DFT results

## La2Ni4CuAs3 (P-4m2)
r2SCAN meta-GGA results
interband imaginary permittivity ε″ at 3 eV: 9.6
interband imaginary permittivity ε″ at 5 eV: 7.8

## YZr₂Ir₃ (P4/mmm)
r2SCAN meta-GGA results
interband imaginary permittivity ε″ at 3 eV: 13
interband imaginary permittivity ε″ at 5 eV: 12

## HoIrIn (P6̄2m)
r2SCAN meta-GGA results
interband imaginary permittivity ε″ at 3 eV: 17
interband imaginary permittivity ε″ at 5 eV: 8.2

## TaGeAs (P4/nmm)
r2SCAN meta-GGA results
interband imaginary permittivity ε″ at 3 eV: 21
interband imaginary permittivity ε″ at 5 eV: 20